First-principles data

Q: What does SevenNet-l3i5 (machine-learned potential) give for molybdenum substituting for manganese in MnFeAs (space group F-43m, no. 216) (1 out of 8)?
A: The energy of substitution is 0.3 eV.

Task: estimate the PBEsol result for tin substituting for tellurium in cubic HgTe (space group F-43m, no. 216) (1 out of 16) (remark: doubtful).
Answer: energy of substitution 1.1 eV

Task: estimate the PBEsol result for Ta substituting for Zr in ScZrAl (space group I4mm) (1 in 9).
Answer: energy of substitution 0.7 eV

Task: estimate the PBEsol result for Sb substituting for Ti in TiS (space group P63/mmc) (1 in 18).
Answer: energy of substitution 5.4 eV